formula & space group & system & functional & result \\
\hline
SrCa2LaIr & P4/mmm & - & rev-vdW-DF2 & DOS within ~0.4 eV of E$_{F}$ 0.751 states/eV per atom \\
ScHf4N5 & R-3m & neutral Hf vacancy (site 1 of 2), 30-atom cell & r2SCAN & DOS within ~0.4 eV of E$_{F}$ 0.225 states/eV per atom \\
Ni$_{4}$MgSb & No. 216 & substitutional silver impurity at the magnesium site, 1 in 4 & PBEsol & DOS within ~0.4 eV of E$_{F}$ 1.028 states/eV per atom \\
Mn2Au3 & Fmmm & neutral Mn-on-Au antisite (14-fold site), 30-atom cell & PBEsol & DOS within ~0.4 eV of E$_{F}$ 0.563 states/eV per atom; spin polarisation in the vicinity of the Fermi level -9.88 %; total spin magnetic moment of the cell 4.317 Bohr magnetons; maximum atom-resolved spin moment 3.907 Bohr magnetons \\
Ag$_{3}$Au$_{12}$Ti & No. 123 & - & r2SCAN & DOS within ~0.4 eV of E$_{F}$ 0.440 states/eV per atom; spin polarisation in the vicinity of the Fermi level 16.71 %; maximum atom-resolved spin moment 0.985 Bohr magnetons \\
InCu$_{3}$Au & No. 15 & substitutional lead impurity at the indium site, 1 in 6 & HISS & DOS within ~0.4 eV of E$_{F}$ 0.213 states/eV per atom \\
Ni2ZnAl2 & P4/mbm & - & PBEsol & DOS within ~0.4 eV of E$_{F}$ 0.256 states/eV per atom \\
Al$_{6}$Ag$_{6}$Ca & No. 12 & substitutional cadmium impurity at the silver site (site 3 of 3), 1 in 12 & r2SCAN & DOS within ~0.4 eV of E$_{F}$ 0.270 states/eV per atom \\